Within HSE, a (010) slab of monoclinic BiAuO2 (space group P21/m, No. 11) (10.9 Å film) is found to have a VBM depth below vacuum of 5.67 eV. Within r2SCAN+D3(BJ), a two-dimensional crystal of rhombohedral CrS2 (space group R3m, No. 160) (3 layers) (remark: doubtful) is found to have a VBM depth below vacuum of 5.73 eV. A (001) slab of cubic HfCdF6 (space group Fm-3m, No. 225) (12.6 Å film) was studied in r²SCAN, where its VBM depth below vacuum equals 9.99 eV. Within r²SCAN, the (100) surface of BaCuBSe3 (space group C2/m) (5.1 Å film) is found to have a VBM depth below vacuum of 4.08 eV. A (010) film of FrNa2Bi (about 8 Å thick (on the ordered crystal's own axes)) was studied in HSE (remark: doubtful: this k-mesh is coarse for a metal), where its VBM depth below vacuum equals 2.92 eV. Within HLE16, a two-dimensional crystal of In4S2Se3Te (remark: doubtful) is found to have a VBM depth below vacuum of 7.36 eV. A two-dimensional crystal of rhombohedral PbLu2Cl2 (space group R-3m, No. 166) (2 layers) was studied in HSE03, where its VBM depth below vacuum equals 3.35 eV. A sheet of ZnMoF6 (space group C2/m) (1 layer) was studied in r²SCAN, where its VBM depth below vacuum equals 6.58 eV. Within GGA-PBEsol, a (11-20) slab of rhombohedral Al2Ga3PSb4 (space group R3m, No. 160) (8.5 Å film) is found to have a VBM depth below vacuum of 4.83 eV. A (110) slab of cubic BiAgSr (space group F-43m, No. 216) (10.0 Å film) was studied in r2SCAN+D3(BJ), where its VBM depth below vacuum equals 3.78 eV. Within TM, a (110) slab of orthorhombic AlGaNAs (space group P2221, No. 17) (10.7 Å film) is found to have a VBM depth below vacuum of 4.80 eV. Within HSE, the (110) surface of K2PuCl6 (space group C2/m) (11.7 Å film) is found to have a VBM depth below vacuum of 8.22 eV.